[ωB97M-V/SMD//B3LYP-D4] third transition state in the aqueous cleavage of the Ge-Ge bond of Ge(GeH3)(OH)2-GeH3 (a cluster model of germanium) by HF, 6 further explicit waters, etchant at 1 mol/L, associative path; at this point: H transfer: central Ge atomic charge (IAO) = 1.39 e, IAO charge on the leaving Ge = -0.20 e
[ωB97M-V/SMD//B3LYP-D4] the second intermediate in the aqueous oxidation of the Ge-Si bond of Ge(OH)F2-SiH3 (a cluster model of SiGe) by H2O2, 3 further explicit waters, etchant at 1 mol/L, multistep oxidation; at this point: with the bond broken and nothing in its place: central Ge atomic charge (IAO) = 1.01 e, IAO charge on the leaving Si = 1.02 e
[ωB97M-V/SMD//B3LYP-D4] intermediate in the aqueous cleavage of the Ge-Ge bond of Ge(GeH3)(OH)2-GeH3 (a cluster model of germanium) by HF, 2 further explicit waters, etchant at 1 mol/L, direct path with no adduct; at this point: with the bond broken and a new group on the center: central Ge atomic charge (IAO) = 1.40 e, IAO charge on the leaving Ge = -0.30 e, Wiberg bond order (WBO) of the new germanium–fluorine bond = 0.61
[ωB97M-V/SMD//B3LYP-D4] the second transition state in the aqueous cleavage of the Ge-Ge bond of Ge(SiH3)2(OH)-GeH3 (a cluster model of SiGe) by HF2⁻, 3 further explicit waters, etchant at 1 mol/L, direct path with no adduct; at this point: H transfer: central Ge atomic charge (IAO) = 0.89 e, IAO charge on the leaving Ge = -0.16 e
[ωB97M-V/SMD//B3LYP-D4] intermediate in the aqueous cleavage of the Ge-Ge bond of GeH(GeH3)2-GeH3 (a cluster model of germanium) by water (helped by H3PO4), 3 further explicit waters, etchant at 1 mol/L, direct path with no adduct; at this point: with the bond broken and a new group on the center: central Ge atomic charge (IAO) = 0.52 e, IAO charge on the leaving Ge = -0.32 e, Wiberg bond order (WBO) of the new germanium–oxygen bond = 0.57
[ωB97M-V/SMD//B3LYP-D4] intermediate in the aqueous cleavage of the Ge-Ge bond of Ge(GeH3)3-GeH3 (a cluster model of germanium) by water (helped by H3PO4), 3 further explicit waters, etchant at 1 mol/L, direct path with no adduct; at this point: with the bond broken and a new group on the center: central Ge atomic charge (IAO) = 0.38 e, IAO charge on the leaving Ge = -0.32 e, Wiberg bond order (WBO) of the new germanium–oxygen bond = 0.57